Within HSE03, neutral cesium on the rubidium site in orthorhombic ordered Cs0.75Rb0.25Cl in Cmmm, orthorhombic (32 atoms per supercell) is found to have a calculated largest eigenvalue gap in the neighborhood of the Fermi level of 6.075 eV and a calculated E_gap (HOMO-LUMO) of 6.075 eV. The (10-10) surface of trigonal Al5GaN6 in P31m, trigonal (14.1 Å thin film) was studied in GGA-PBEsol, where its average nearest-neighbor distance equals 1.866 Å, its separation of the film's two opposite outermost atomic planes equals 12.62 Å and its closest atom–atom distance equals 1.789 Å. The (10-10) surface of hcp Ni in P63/mmc (4.2 Å film) was studied in r2SCAN+rVV10, where its density of states N(E) averaged over approximately E_F ± 0.2 eV equals 1.313 states/eV per atom, its spin polarization near the Fermi level equals -77.97 % and its largest local spin magnetic moment μ_spin equals 0.858 μ_B. The (111) surface of L12-ordered AgAu3 (4.7 Å thin film) was studied in AM05, where its calculated bandgap equals 0.0 eV. Ga substituting for Ge in Zn2SnGeO6 in R3 (1 in 4) was studied in PBEsol+D3(BJ) (remark: doubtful: it includes the strain energy of another functional's geometry), where its substitutional energy equals 1.4 eV. The (100) surface of Mg4ZnO5 in C2/m (4.3 Å film) was studied in SevenNet-l3i5+D3(BJ) (machine-learned potential), where its surface formation energy equals 3.3 J/m². Within GGA-PBEsol, a sheet of BiSbTe3 is found to have an electron affinity (EA) of 4.4 eV. Within GGA-PBEsol, neutral sulfur on the carbon site in rhombohedral Al2CS in R3m, rhombohedral (28 atoms per supercell) is found to have a net magnetic moment of the simulation cell (spin only) of 0.050 μ_B and a largest local spin magnetic moment μ_spin of 0.001 μ_B.